rhombohedral SnSiC2 (space group #160) / PBE0@PBE / calculated Eg: 2.39 eV